First-principles data

Task: estimate the PBE+D3(BJ) result for Zr2Hf2Se5Te3 in #6.
Answer: d_min(Zr–first shell) 2.667 Å and distance from Zr to its farthest first-shell neighbor 2.918 Å

Q: What does GGA-PBEsol give for zirconium titanate in #11?
A: The d_min(Zr–first shell) is 2.008 Å and the distance from Zr to its farthest first-shell neighbor is 2.496 Å.

Q: What does GGA-PBEsol give for Pt3ZrSi3Ge in #6?
A: The d_min(Zr–first shell) is 2.635 Å and the distance from Zr to its farthest first-shell neighbor is 3.348 Å.

Task: estimate the GGA-PBEsol result for ZrTi2O6 in C2.
Answer: d_min(Zr–first shell) 1.955 Å and distance from Zr to its farthest first-shell neighbor 1.956 Å

Task: estimate the r²SCAN+D3(BJ) result for Hf2ZrS2Se4 in Cm.
Answer: d_min(Zr–first shell) 2.555 Å and distance from Zr to its farthest first-shell neighbor 2.704 Å

Q: What does PBE+D3(BJ) give for HfZrCl8 in P2?
A: The d_min(Zr–first shell) is 2.323 Å and the distance from Zr to its farthest first-shell neighbor is 2.679 Å.

Q: What does PBE+D3(BJ) give for ZrI4 in P2/c?
A: The d_min(Zr–first shell) is 2.714 Å and the distance from Zr to its farthest first-shell neighbor is 3.029 Å.

Task: estimate the r²SCAN result for Zr5C2N3 in #12.
Answer: d_min(Zr–first shell) 2.288 Å and distance from Zr to its farthest first-shell neighbor 2.354 Å